Relaxed structures from a DFT study of N on Si's site at the C core of the basal 30° Shockley partial in SiC (P63mc)

They can include metastable forms and reference structures, such as a clean host or a free molecule. Learned potentials proposed many of the starting structures, and made any amorphous part.

The defect in the dipole's cell (C448NSi447, charge +1), relaxed in r2SCAN:
896
Lattice="19.1785 -20.1684 -0.681 18.2296 20.1684 0.7312 0 0 12.3107" pbc="T T T"
C 15.352 -0.328 0.043
Si 20.82 -2.199 0.127
C 17.268 -17.956 0.194
Si 20.829 -17.33 0.199
C 20.897 -5.353 0.238
Si 19.108 -4.727 0.224
C 13.727 -2.83 0.243
C 19.052 -2.832 0.151
C 24.433 -2.801 0.181
Si 15.486 -2.214 0.173
Si 26.21 -2.138 0.194
C 15.552 -15.432 0.286
C 20.886 -15.441 0.251
Si 19.111 -14.807 0.261
C 19.141 -12.911 0.291
C 24.502 -12.928 0.315
Si 15.585 -12.285 0.325
Si 20.925 -12.288 0.292
C 15.593 -10.4 0.325
C 20.933 -10.397 0.302
Si 17.37 -9.769 0.301
Si 22.715 -9.763 0.323
C 17.361 -7.874 0.282
C 22.707 -7.862 0.315
Si 15.583 -7.255 0.296
Si 20.92 -7.244 0.281
C 15.559 -5.364 0.265
Si 13.779 -4.744 0.298
Si 24.475 -4.698 0.275
C 13.806 -12.899 0.364
C 10.258 -10.385 0.428
C 26.289 -10.408 0.384
Si 12.038 -9.771 0.376
Si 28.073 -9.773 0.45
C 12.034 -7.886 0.356
Si 10.253 -7.286 0.421
Si 26.286 -7.215 0.391
C 10.25 -5.41 0.428
C 26.281 -5.303 0.357
Si 10.263 -2.366 0.373
C 28.068 -7.862 0.476
Si 8.476 -4.788 0.504
Si 29.895 -4.702 0.543
C 8.486 -2.901 0.549
C 31.672 -5.354 0.597
C 29.939 -2.804 0.603
Si 8.621 0.265 0.638
C 3.214 -2.845 0.673
Si 4.987 -2.222 0.662
Si 31.752 -2.193 0.691
C 5.058 -0.327 0.765
C 31.879 -0.298 0.838
Si 3.31 0.314 0.787
Si 35.417 0.321 0.84
Si 30.142 0.344 0.91
C 3.421 2.204 0.878
Si 7.038 2.794 0.946
C 8.841 2.119 0.998
C 30.203 2.244 1.025
Si 33.738 2.847 0.962
C 7.088 4.685 1
Si 5.3 5.34 0.967
Si 7.112 7.859 1.042
Si 28.481 2.973 1.141
Si 10.698 5.294 1.125
Si 32.017 5.377 1.07
C 10.691 7.204 1.124
C 28.492 4.83 1.163
Si 26.712 5.423 1.239
C 26.71 7.301 1.232
Si 12.474 7.845 1.202
Si 28.489 7.907 1.173
C 12.466 9.745 1.214
Si 24.927 10.4 1.23
C 24.929 12.284 1.227
Si 12.472 12.919 1.248
C 25.001 2.253 1.313
C 12.495 4.672 1.253
C 23.185 4.754 1.32
Si 16.081 5.35 1.323
Si 21.409 5.374 1.339
C 16.054 7.243 1.281
C 21.386 7.266 1.308
Si 17.83 7.876 1.302
Si 23.156 7.898 1.284
C 17.818 9.764 1.292
C 23.151 9.778 1.267
Si 14.249 10.386 1.261
Si 19.597 10.399 1.293
C 14.253 12.286 1.282
C 19.603 12.292 1.302
Si 17.826 12.913 1.31
Si 23.156 12.908 1.274
C 17.851 14.803 1.342
C 23.172 14.792 1.308
Si 16.078 15.436 1.341
Si 21.405 15.43 1.343
Si 25.075 0.353 1.434
C 14.339 2.19 1.413
C 19.708 2.216 1.422
Si 12.523 2.779 1.352
Si 17.924 2.838 1.42
Si 23.227 2.866 1.368
C 17.868 4.726 1.353
C 16.13 17.332 1.402
Si 17.918 17.963 1.421
C 23.343 -0.298 1.521
Si 19.802 0.321 1.523
C 17.999 19.859 1.5
C 12.645 -0.351 1.632
C 18.043 -0.32 1.555
Si 14.441 0.304 1.572
C 19.928 -17.958 1.724
Si 18.163 -17.327 1.741
C 16.384 -2.839 1.718
C 21.73 -2.823 1.689
Si 18.146 -2.209 1.674
Si 23.503 -2.182 1.685
C 18.215 -15.437 1.795
Si 16.445 -14.803 1.825
Si 21.79 -14.813 1.799
C 21.819 -12.915 1.829
Si 18.252 -12.287 1.835
C 18.26 -10.398 1.839
Si 20.04 -9.766 1.837
C 14.696 -7.874 1.845
C 20.03 -7.87 1.822
Si 18.248 -7.25 1.813
C 18.223 -5.36 1.775
C 23.582 -5.336 1.817
Si 16.441 -4.734 1.786
Si 21.784 -4.718 1.771
C 27.207 -2.723 1.814
Si 12.828 -2.231 1.793
C 16.471 -12.909 1.855
Si 12.925 -12.271 1.914
Si 23.606 -12.293 1.852
C 12.929 -10.392 1.907
C 23.611 -10.398 1.869
Si 14.704 -9.768 1.866
Si 25.395 -9.762 1.914
C 25.389 -7.851 1.919
Si 12.917 -7.261 1.881
Si 23.599 -7.231 1.859
C 12.898 -5.368 1.862
Si 27.192 -4.657 1.902
Si 9.365 -9.772 1.977
C 9.363 -7.894 1.966
Si 7.588 -7.276 2.027
Si 28.966 -7.228 2.033
Si 11.117 -4.766 1.954
C 11.074 -2.839 1.972
C 7.597 -5.397 2.053
C 28.976 -5.322 2.051
Si 5.834 -4.751 2.112
Si 7.657 -2.259 2.135
Si 29.052 -2.161 2.143
Si 32.58 -4.725 2.161
C 5.872 -2.855 2.173
C 32.631 -2.827 2.229
Si 2.341 -2.209 2.223
C 7.811 -0.366 2.223
Si 34.429 -2.202 2.269
C 2.413 -0.314 2.303
Si 0.66 0.319 2.322
Si 6.008 0.29 2.294
Si 27.636 0.551 2.346
C 34.519 -0.306 2.368
Si 32.76 0.33 2.403
Si 4.336 2.822 2.435
C 29.274 -0.294 2.454
C 6.12 2.175 2.452
C 32.845 2.221 2.497
C 4.393 4.713 2.49
Si 9.777 2.731 2.628
Si 31.092 2.863 2.566
C 9.791 4.643 2.629
C 31.126 4.753 2.615
Si 7.999 5.31 2.563
C 8.009 7.218 2.586
C 27.621 2.37 2.704
Si 29.371 5.421 2.694
C 29.378 7.3 2.704
Si 9.793 7.846 2.654
C 9.789 9.749 2.679
Si 11.571 10.386 2.745
Si 25.854 2.919 2.823
C 25.83 4.793 2.797
Si 13.399 5.325 2.795
Si 24.057 5.399 2.843
C 13.376 7.224 2.757
C 18.723 7.255 2.847
C 24.045 7.284 2.82
Si 15.156 7.864 2.808
Si 20.496 7.885 2.844
Si 25.819 7.906 2.777
C 15.144 9.755 2.806
C 20.487 9.771 2.83
C 25.816 9.781 2.76
Si 16.926 10.393 2.829
Si 22.263 10.403 2.811
C 11.57 12.294 2.772
C 16.931 12.289 2.844
C 22.267 12.291 2.815
Si 15.152 12.913 2.831
Si 20.494 12.914 2.842
C 11.605 2.134 2.892
C 22.359 2.23 2.925
Si 15.244 2.826 2.941
Si 20.583 2.848 2.946
C 15.194 4.712 2.861
C 20.531 4.736 2.889
Si 18.751 5.362 2.884
C 15.177 14.805 2.864
C 20.515 14.801 2.875
Si 18.746 15.434 2.892
C 26.055 -0.248 2.987
Si 22.446 0.335 3.039
C 17.04 2.207 2.967
C 18.791 17.329 2.95
C 15.39 -0.329 3.11
C 20.695 -0.311 3.081
Si 17.145 0.314 3.074
C 19.046 -2.831 3.229
Si 15.49 -2.217 3.248
Si 20.814 -2.199 3.205
C 17.268 -17.956 3.271
Si 20.832 -17.332 3.275
C 20.887 -15.442 3.329
Si 19.112 -14.807 3.339
C 15.562 -5.368 3.342
C 20.895 -5.352 3.317
Si 19.104 -4.727 3.302
C 13.739 -2.853 3.327
C 24.449 -2.788 3.257
Si 26.237 -2.118 3.278
Si 11.779 0.261 3.282
C 15.553 -15.432 3.363
C 13.807 -12.899 3.442
C 19.141 -12.911 3.369
C 24.5 -12.926 3.393
Si 15.586 -12.285 3.401
Si 20.926 -12.289 3.369
C 15.593 -10.398 3.399
C 20.933 -10.397 3.379
Si 17.37 -9.769 3.378
Si 22.715 -9.764 3.401
C 12.036 -7.882 3.434
C 17.362 -7.874 3.358
C 22.706 -7.863 3.394
Si 15.584 -7.256 3.374
Si 20.919 -7.244 3.36
C 26.283 -5.303 3.433
Si 13.785 -4.749 3.382
Si 24.481 -4.691 3.352
C 10.258 -10.383 3.507
C 26.29 -10.408 3.462
Si 12.039 -9.768 3.452
Si 28.073 -9.774 3.529
Si 10.254 -7.285 3.49
Si 26.287 -7.215 3.468
C 10.248 -5.412 3.5
C 28.068 -7.861 3.554
Si 8.475 -4.791 3.593
Si 29.893 -4.703 3.626
Si 10.226 -2.317 3.613
C 31.671 -5.355 3.675
C 8.473 -2.915 3.658
C 3.217 -2.844 3.744
C 29.935 -2.806 3.693
Si 4.993 -2.222 3.73
Si 31.747 -2.188 3.775
C 5.076 -0.327 3.806
Si 3.32 0.312 3.843
C 31.859 -0.294 3.934
Si 8.587 0.264 3.86
Si 35.419 0.322 3.919
Si 30.101 0.353 4.005
C 3.425 2.202 3.954
Si 7.032 2.804 4.029
Si 33.738 2.848 4.04
Si 5.298 5.343 4.046
C 8.811 2.137 4.093
C 30.205 2.242 4.109
C 7.082 4.692 4.079
Si 32.018 5.377 4.147
Si 7.112 7.858 4.12
C 10.216 -0.503 4.166
Si 28.476 2.93 4.228
C 28.488 4.806 4.244
Si 10.702 5.294 4.198
C 10.692 7.205 4.201
C 12.506 4.684 4.326
Si 26.714 5.418 4.318
C 26.711 7.299 4.309
Si 12.475 7.846 4.282
Si 28.489 7.91 4.251
C 12.467 9.745 4.293
C 23.151 9.779 4.344
Si 14.25 10.386 4.339
Si 24.927 10.402 4.307
C 24.93 12.285 4.304
Si 12.472 12.919 4.326
Si 23.157 12.909 4.349
C 25 2.263 4.387
Si 12.543 2.798 4.419
Si 23.228 2.867 4.442
C 17.869 4.726 4.43
C 23.185 4.755 4.396
Si 16.083 5.35 4.398
Si 21.409 5.374 4.416
C 16.054 7.244 4.358
C 21.386 7.266 4.385
Si 17.831 7.876 4.379
Si 23.156 7.898 4.361
C 17.819 9.764 4.37
Si 19.597 10.399 4.371
C 14.253 12.286 4.36
C 19.603 12.292 4.38
Si 17.826 12.913 4.388
C 17.851 14.803 4.421
C 23.173 14.793 4.38
Si 16.079 15.436 4.419
Si 21.407 15.43 4.418
Si 25.114 0.37 4.493
C 14.362 2.194 4.487
C 19.71 2.216 4.499
Si 17.926 2.838 4.494
C 16.13 17.332 4.48
Si 17.918 17.963 4.499
C 18.04 -0.319 4.639
C 23.363 -0.289 4.58
Si 14.538 0.305 4.65
Si 19.8 0.321 4.603
C 18 19.859 4.58
C 19.932 -17.96 4.801
Si 18.165 -17.329 4.819
Si 21.786 -4.716 4.847
C 16.378 -2.836 4.803
C 21.734 -2.82 4.762
Si 18.144 -2.207 4.755
Si 23.507 -2.174 4.756
C 12.844 -0.356 4.761
C 18.215 -15.438 4.873
Si 16.445 -14.803 4.903
Si 21.788 -14.811 4.878
C 16.471 -12.908 4.933
C 21.818 -12.914 4.907
Si 18.252 -12.287 4.912
Si 23.607 -12.295 4.93
C 18.259 -10.398 4.917
C 23.611 -10.399 4.947
Si 14.708 -9.771 4.944
Si 20.039 -9.766 4.915
C 14.706 -7.885 4.923
C 20.029 -7.87 4.9
Si 18.247 -7.249 4.891
Si 23.599 -7.232 4.935
C 12.93 -5.402 4.947
C 18.221 -5.36 4.854
C 23.583 -5.336 4.891
Si 16.437 -4.732 4.866
C 27.198 -2.733 4.895
Si 12.87 -2.249 4.882
Si 12.925 -12.27 4.991
C 12.93 -10.39 4.984
Si 25.396 -9.764 4.992
C 9.366 -7.884 5.045
C 25.39 -7.852 4.997
Si 12.933 -7.276 4.962
Si 11.155 -4.831 5.025
Si 27.189 -4.66 4.981
C 11.167 -3.001 5.034
Si 9.367 -9.767 5.056
Si 7.588 -7.276 5.106
Si 28.966 -7.23 5.112
C 7.59 -5.401 5.134
C 28.973 -5.326 5.129
Si 5.826 -4.757 5.191
Si 32.581 -4.726 5.237
Si 7.598 -2.253 5.211
Si 29.022 -2.149 5.222
C 5.842 -2.869 5.253
C 32.635 -2.83 5.304
Si 2.35 -2.21 5.3
Si 34.431 -2.202 5.345
C 7.611 -0.361 5.312
C 2.435 -0.314 5.378
C 34.525 -0.307 5.443
Si 0.67 0.318 5.399
Si 5.924 0.302 5.379
C 29.162 -0.263 5.515
Si 32.772 0.331 5.472
C 6.1 2.185 5.531
Si 4.33 2.831 5.515
C 32.848 2.222 5.574
Si 31.096 2.865 5.64
C 4.389 4.718 5.569
Si 8.004 5.306 5.638
Si 9.801 2.74 5.69
C 9.8 4.644 5.705
C 31.127 4.755 5.691
C 8.011 7.214 5.663
Si 9.796 7.839 5.733
C 27.592 2.374 5.777
Si 29.373 5.424 5.763
C 13.376 7.217 5.84
C 29.379 7.302 5.778
C 9.79 9.745 5.758
C 25.818 9.784 5.838
Si 11.571 10.386 5.823
C 11.57 12.293 5.85
C 10.245 -0.509 5.914
Si 25.839 2.93 5.897
C 15.199 4.713 5.941
C 25.824 4.8 5.876
Si 13.402 5.314 5.878
Si 24.054 5.402 5.92
C 18.724 7.255 5.925
C 24.044 7.287 5.898
Si 15.156 7.862 5.887
Si 20.497 7.885 5.922
Si 25.82 7.907 5.854
C 15.144 9.753 5.883
C 20.487 9.771 5.908
Si 16.926 10.392 5.906
Si 22.263 10.404 5.889
C 16.931 12.288 5.921
C 22.269 12.293 5.892
Si 15.152 12.912 5.909
Si 20.494 12.915 5.92
C 15.178 14.804 5.941
C 25.948 -0.285 6.043
C 11.643 2.162 5.952
C 17.051 2.209 6.046
C 22.364 2.231 6.003
Si 15.261 2.83 6.013
Si 20.585 2.848 6.023
C 20.532 4.737 5.966
Si 18.752 5.362 5.962
C 20.517 14.802 5.953
Si 18.747 15.435 5.969
C 18.796 17.33 6.028
Si 22.461 0.336 6.107
Si 27.59 0.555 6.14
C 15.405 -0.324 6.223
C 20.709 -0.31 6.156
Si 11.857 0.293 6.222
Si 17.16 0.317 6.172
C 17.268 -17.956 6.349
C 19.053 -2.831 6.304
C 24.432 -2.801 6.336
Si 15.496 -2.209 6.343
Si 20.821 -2.198 6.281
Si 26.209 -2.138 6.349
Si 20.831 -17.332 6.354
C 15.552 -15.432 6.441
C 20.887 -15.442 6.407
Si 19.112 -14.807 6.416
C 19.142 -12.912 6.446
Si 20.926 -12.289 6.447
C 17.36 -7.872 6.438
Si 20.92 -7.244 6.437
C 15.558 -5.361 6.424
C 20.898 -5.352 6.393
Si 19.108 -4.727 6.379
Si 24.475 -4.697 6.43
C 13.731 -2.818 6.446
C 13.806 -12.899 6.52
C 24.505 -12.932 6.471
Si 15.585 -12.285 6.48
C 15.593 -10.398 6.48
C 20.933 -10.398 6.457
C 26.291 -10.413 6.541
Si 12.038 -9.769 6.531
Si 17.369 -9.768 6.456
Si 22.715 -9.764 6.478
C 12.034 -7.883 6.512
C 22.707 -7.862 6.471
Si 15.581 -7.252 6.452
Si 26.286 -7.215 6.547
C 26.281 -5.303 6.512
Si 13.778 -4.734 6.473
Si 10.249 -2.309 6.504
C 10.259 -10.385 6.584
Si 28.073 -9.776 6.607
C 28.068 -7.863 6.632
Si 10.254 -7.279 6.578
C 10.251 -5.401 6.586
Si 8.478 -4.781 6.659
Si 29.895 -4.702 6.698
C 8.488 -2.9 6.705
C 31.672 -5.355 6.753
C 3.218 -2.845 6.828
C 29.939 -2.804 6.759
Si 4.994 -2.223 6.815
Si 31.752 -2.193 6.846
Si 8.665 0.239 6.757
C 5.072 -0.329 6.915
Si 3.32 0.312 6.94
C 31.879 -0.298 6.993
Si 35.417 0.321 6.995
C 3.424 2.201 7.034
Si 30.142 0.345 7.066
C 8.851 2.095 7.144
Si 7.049 2.781 7.098
Si 33.738 2.847 7.118
Si 5.305 5.335 7.123
C 30.203 2.244 7.181
C 7.096 4.673 7.154
Si 32.017 5.377 7.225
Si 7.116 7.85 7.198
Si 28.481 2.973 7.296
C 28.492 4.83 7.318
Si 10.71 5.273 7.279
C 10.695 7.19 7.282
Si 28.489 7.908 7.328
C 12.508 4.653 7.42
Si 26.712 5.423 7.395
C 16.056 7.245 7.436
C 26.71 7.301 7.387
Si 12.475 7.843 7.362
Si 23.156 7.898 7.439
C 12.466 9.743 7.371
C 17.819 9.764 7.447
C 23.151 9.779 7.422
Si 14.249 10.385 7.416
Si 19.597 10.399 7.448
Si 24.927 10.401 7.385
C 14.253 12.285 7.438
C 24.929 12.285 7.383
Si 12.472 12.918 7.404
Si 23.157 12.909 7.429
C 25.001 2.253 7.468
Si 12.575 2.752 7.495
Si 23.227 2.866 7.523
C 17.872 4.727 7.509
C 23.185 4.754 7.475
Si 16.086 5.353 7.478
Si 21.408 5.374 7.494
C 21.386 7.266 7.463
Si 17.832 7.877 7.457
C 19.603 12.292 7.457
Si 17.826 12.913 7.465
C 17.851 14.803 7.498
C 23.173 14.793 7.463
Si 16.078 15.436 7.496
Si 21.407 15.43 7.498
Si 25.075 0.353 7.589
C 14.386 2.198 7.562
C 19.714 2.217 7.577
Si 17.931 2.841 7.574
C 16.13 17.332 7.558
Si 17.918 17.963 7.576
C 18.067 -0.319 7.717
C 23.343 -0.297 7.676
Si 14.508 0.323 7.742
Si 19.816 0.323 7.681
C 17.999 19.859 7.655
C 21.731 -2.822 7.844
Si 18.158 -2.208 7.832
Si 23.503 -2.182 7.84
C 19.929 -17.959 7.879
Si 18.164 -17.328 7.896
C 18.215 -15.438 7.95
C 18.227 -5.361 7.931
Si 16.446 -4.735 7.942
Si 21.784 -4.718 7.926
C 16.398 -2.841 7.878
Si 16.446 -14.803 7.98
Si 21.791 -14.815 7.954
C 16.471 -12.91 8.01
C 21.82 -12.917 7.984
Si 18.252 -12.287 7.989
Si 23.608 -12.296 8.006
C 18.26 -10.398 7.994
C 23.611 -10.4 8.024
Si 14.703 -9.767 8.021
Si 20.04 -9.767 7.992
C 14.694 -7.873 8
C 20.031 -7.87 7.977
Si 12.914 -7.261 8.038
Si 18.25 -7.25 7.969
Si 23.599 -7.232 8.014
C 12.893 -5.367 8.023
C 23.583 -5.336 7.972
C 27.207 -2.723 7.969
Si 12.825 -2.19 7.995
C 12.681 -0.254 7.96
Si 12.925 -12.271 8.069
C 12.928 -10.392 8.061
Si 9.365 -9.771 8.132
Si 25.396 -9.765 8.069
C 9.363 -7.892 8.12
C 25.389 -7.853 8.074
Si 11.117 -4.748 8.108
Si 27.192 -4.657 8.057
C 11.07 -2.797 8.125
Si 7.589 -7.274 8.182
Si 28.966 -7.229 8.189
C 7.599 -5.394 8.209
C 28.976 -5.322 8.206
Si 5.835 -4.75 8.268
Si 32.58 -4.725 8.316
C 5.876 -2.854 8.331
Si 7.663 -2.258 8.285
Si 29.051 -2.16 8.299
C 32.631 -2.827 8.384
Si 2.342 -2.21 8.377
Si 34.429 -2.202 8.424
C 7.832 -0.367 8.372
Si 6.015 0.285 8.444
C 2.415 -0.314 8.455
C 34.519 -0.306 8.523
Si 0.661 0.319 8.475
Si 27.636 0.551 8.501
C 29.274 -0.294 8.61
Si 32.76 0.33 8.558
C 6.127 2.17 8.607
Si 4.339 2.819 8.59
C 4.396 4.709 8.646
C 32.845 2.221 8.652
Si 31.092 2.863 8.722
Si 8.016 5.281 8.716
C 8.019 7.198 8.741
Si 9.808 2.64 8.762
C 9.826 4.584 8.784
C 31.126 4.753 8.77
Si 29.371 5.421 8.849
Si 9.798 7.836 8.809
C 9.79 9.742 8.835
C 27.621 2.37 8.859
C 13.377 7.216 8.916
C 29.378 7.3 8.859
Si 25.819 7.906 8.932
C 25.817 9.781 8.916
Si 11.571 10.385 8.9
C 11.57 12.293 8.927
Si 25.854 2.919 8.978
C 15.201 4.716 9.019
C 20.531 4.737 9.045
C 25.83 4.793 8.952
Si 13.403 5.315 8.954
Si 18.751 5.363 9.041
Si 24.057 5.399 8.998
C 18.724 7.255 9.003
C 24.045 7.284 8.975
Si 15.157 7.861 8.964
Si 20.496 7.885 9
C 15.144 9.753 8.961
C 20.487 9.771 8.985
Si 16.926 10.392 8.984
Si 22.263 10.403 8.966
C 16.931 12.288 8.999
C 22.267 12.292 8.97
Si 15.151 12.912 8.987
Si 20.494 12.914 8.997
C 15.177 14.804 9.019
C 20.515 14.801 9.03
Si 18.746 15.434 9.047
C 26.055 -0.247 9.142
C 11.736 1.928 9.059
C 17.051 2.209 9.124
C 22.36 2.231 9.082
Si 15.263 2.837 9.098
Si 20.584 2.849 9.103
C 18.792 17.329 9.105
C 20.702 -0.31 9.241
Si 17.171 0.316 9.233
Si 22.45 0.336 9.197
C 15.426 -0.33 9.267
N 12.042 0.332 9.25
C 17.268 -17.956 9.426
Si 20.831 -17.332 9.43
C 19.053 -2.832 9.387
C 24.449 -2.788 9.413
Si 15.506 -2.219 9.403
Si 20.819 -2.198 9.362
Si 26.237 -2.118 9.433
C 15.553 -15.432 9.518
C 20.887 -15.442 9.483
Si 19.112 -14.807 9.493
C 19.141 -12.912 9.524
C 24.503 -12.929 9.547
Si 20.926 -12.289 9.524
C 20.933 -10.398 9.534
Si 17.37 -9.77 9.533
C 17.363 -7.876 9.513
C 22.706 -7.864 9.549
Si 15.586 -7.259 9.529
Si 20.92 -7.244 9.515
C 15.566 -5.371 9.497
C 20.897 -5.353 9.473
Si 13.789 -4.758 9.536
Si 19.108 -4.727 9.458
Si 24.481 -4.691 9.508
C 13.754 -2.864 9.479
C 13.807 -12.899 9.597
Si 15.586 -12.285 9.556
C 15.593 -10.399 9.554
C 26.291 -10.413 9.615
Si 12.038 -9.771 9.607
Si 22.715 -9.764 9.556
C 12.034 -7.886 9.588
Si 10.254 -7.285 9.643
Si 26.287 -7.215 9.622
C 26.283 -5.303 9.588
C 10.258 -10.384 9.662
Si 28.073 -9.775 9.682
C 28.068 -7.862 9.708
C 10.249 -5.407 9.653
C 31.671 -5.355 9.831
Si 8.476 -4.79 9.751
Si 29.893 -4.703 9.781
C 8.473 -2.906 9.819
C 29.935 -2.806 9.848
Si 10.245 -2.332 9.774
C 3.216 -2.845 9.899
Si 4.991 -2.223 9.885
Si 31.747 -2.188 9.93
C 5.073 -0.327 9.957
Si 3.317 0.312 9.995
Si 8.533 0.286 10.023
C 31.859 -0.294 10.089
Si 35.419 0.322 10.073
C 3.425 2.201 10.108
Si 30.101 0.353 10.161
C 8.829 2.128 10.247
Si 7.031 2.802 10.181
Si 33.738 2.848 10.195
C 7.09 4.685 10.234
Si 5.3 5.34 10.199
C 30.205 2.242 10.265
Si 32.018 5.377 10.302
Si 7.116 7.851 10.273
Si 28.476 2.929 10.383
C 28.487 4.806 10.399
Si 10.707 5.273 10.352
C 10.694 7.191 10.355
Si 12.474 7.842 10.436
Si 28.488 7.91 10.406
C 12.465 9.743 10.448
C 25.001 2.262 10.543
C 12.5 4.644 10.471
Si 26.714 5.417 10.473
C 16.055 7.243 10.515
C 21.386 7.266 10.541
C 26.711 7.298 10.465
Si 17.831 7.876 10.536
Si 23.156 7.898 10.516
C 17.818 9.764 10.525
C 23.151 9.779 10.5
Si 14.249 10.384 10.494
Si 19.597 10.399 10.526
Si 24.927 10.402 10.462
C 14.252 12.285 10.515
C 19.603 12.292 10.535
C 24.929 12.285 10.459
Si 12.472 12.918 10.481
Si 17.826 12.913 10.543
Si 23.157 12.909 10.505
C 23.172 14.794 10.535
C 9.988 -0.651 10.602
Si 25.115 0.37 10.65
C 14.382 2.198 10.643
Si 12.566 2.744 10.575
Si 23.228 2.867 10.599
C 17.869 4.726 10.589
C 23.185 4.755 10.552
Si 16.084 5.35 10.559
Si 21.409 5.375 10.572
C 17.851 14.803 10.576
Si 16.079 15.436 10.574
Si 21.406 15.43 10.573
C 16.13 17.332 10.635
C 12.759 -0.274 10.673
C 23.364 -0.289 10.738
C 19.709 2.216 10.658
Si 17.925 2.838 10.656
Si 17.918 17.963 10.654
C 18 19.858 10.734
C 18.044 -0.318 10.801
Si 14.523 0.32 10.753
Si 19.803 0.322 10.764
C 21.735 -2.82 10.92
Si 18.149 -2.208 10.911
Si 23.508 -2.174 10.913
C 19.931 -17.96 10.956
Si 18.164 -17.328 10.974
C 18.215 -15.438 11.028
Si 21.787 -14.809 11.032
Si 18.248 -7.251 11.047
C 18.224 -5.361 11.009
C 23.584 -5.336 11.046
Si 16.441 -4.734 11.021
Si 21.787 -4.717 11.003
C 16.386 -2.838 10.956
Si 12.855 -2.242 10.978
Si 16.445 -14.803 11.058
C 16.471 -12.909 11.088
C 21.818 -12.913 11.062
Si 12.925 -12.271 11.146
Si 18.252 -12.287 11.068
Si 23.607 -12.295 11.084
C 12.929 -10.391 11.139
C 18.26 -10.398 11.072
C 23.612 -10.399 11.101
Si 14.709 -9.775 11.099
Si 20.039 -9.767 11.07
Si 25.396 -9.764 11.145
C 14.707 -7.889 11.077
C 20.03 -7.87 11.055
Si 12.934 -7.287 11.115
Si 23.6 -7.232 11.09
C 12.931 -5.418 11.094
Si 27.189 -4.66 11.136
C 27.198 -2.733 11.05
Si 9.366 -9.768 11.209
C 9.365 -7.885 11.198
C 25.39 -7.852 11.151
Si 11.161 -4.848 11.179
C 11.176 -3.018 11.191
Si 7.587 -7.278 11.261
Si 28.966 -7.23 11.266
C 7.588 -5.401 11.288
C 28.973 -5.326 11.284
Si 5.822 -4.758 11.346
Si 32.581 -4.726 11.392
C 5.836 -2.87 11.41
Si 7.586 -2.252 11.374
Si 29.022 -2.149 11.378
C 32.635 -2.83 11.459
Si 2.348 -2.21 11.455
Si 34.431 -2.202 11.5
C 2.432 -0.314 11.532
C 7.577 -0.35 11.49
Si 5.894 0.309 11.539
C 34.526 -0.307 11.598
Si 0.668 0.318 11.553
Si 32.772 0.331 11.627
C 29.162 -0.263 11.671
C 6.097 2.191 11.685
C 32.848 2.222 11.729
Si 4.325 2.836 11.669
C 4.388 4.721 11.723
Si 31.096 2.865 11.796
C 31.127 4.754 11.847
Si 8.003 5.308 11.796
C 8.01 7.215 11.82
C 27.593 2.374 11.933
Si 9.795 2.745 11.851
C 9.796 4.646 11.861
Si 29.373 5.423 11.918
C 29.378 7.301 11.933
Si 9.795 7.84 11.885
C 9.789 9.745 11.911
C 25.824 4.8 12.031
Si 13.394 5.307 12.028
C 13.373 7.211 11.989
Si 15.154 7.859 12.041
Si 25.82 7.906 12.009
C 15.143 9.752 12.039
C 25.817 9.783 11.993
Si 11.571 10.386 11.977
Si 22.263 10.403 12.044
C 11.57 12.293 12.005
C 22.268 12.293 12.048
C 10.178 -0.557 12.066
C 11.623 2.144 12.104
Si 25.84 2.93 12.053
C 15.193 4.71 12.099
C 20.532 4.736 12.123
Si 18.752 5.362 12.119
Si 24.054 5.402 12.076
C 18.724 7.255 12.081
C 24.044 7.287 12.053
Si 20.497 7.885 12.078
C 20.487 9.771 12.063
Si 16.925 10.391 12.062
C 16.931 12.288 12.077
Si 15.152 12.912 12.064
Si 20.494 12.914 12.075
C 15.178 14.804 12.097
C 20.516 14.802 12.108
Si 18.747 15.435 12.124
C 25.949 -0.285 12.199
C 17.039 2.206 12.206
C 22.363 2.23 12.159
Si 15.248 2.826 12.182
Si 20.584 2.848 12.181
C 18.795 17.33 12.183
C 20.708 -0.311 12.314
Si 11.849 0.278 12.257
Si 17.131 0.314 12.318
Si 22.46 0.336 12.265
Si 27.591 0.555 12.295
